DFT results

When AgHg2AlTe4 [I-42m, tetragonal] is calculated with PET-OMat-S (machine-learned potential), the stiffness matrix element C44 is 21.13 GPa, the Poisson's ratio from the Hill-averaged bulk and shear moduli is 0.321, the speed of sound (longitudinal, polycrystalline) is 2.967 km s⁻¹, the transverse elastic wave velocity in the polycrystal is 1.523 km s⁻¹ and the Debye temperature derived from elastic moduli is 156.6 K.

When wurtz-stannite Ag2CdSiS4 ((010) in-plane biaxial strain of -1.2%) is calculated with DFT (PBEsol), the E_strain is 1.484 meV atom⁻¹ and the half-trace of the in-plane stress tensor (compression negative) is -0.907 GPa.